crystalline GaAs (F-43m) containing 6.25 Zr_Ga impurities per hundred Ga sites (1.4×10²¹ cm⁻³), periodic impurity array (q = 0), undoped r2SCAN latt. params., site sym. -43m; r2SCAN meta-GGA (remark: not checked against measurements); mean radius R<sub>1</sub> of the first coordination shell of Zr: 2.595 Å; Zr off-centering distance: 0.00 Å; spin magnetic moment per dopant atom: 0.94 Bohr magnetons; mean NN distance d<sub>NN</sub> of the replaced atom (undoped host): 2.454 Å
F-43m InAs containing 5.6×10²⁰ cm⁻³ of Zr_In defects (3.12% of In sites), periodic array of neutral dopants, at the undoped r2SCAN+rVV10 lattice, site symmetry 222; r2SCAN meta-GGA (remark: not checked against measurements; another form is close in energy, and other methods may prefer it); mean radius R<sub>1</sub> of the first coordination shell of Zr: 2.629 Å; Zr off-centering distance: 0.00 Å; spin magnetic moment per dopant atom: 0.93 Bohr magnetons; mean NN distance d<sub>NN</sub> of the replaced atom (undoped host): 2.634 Å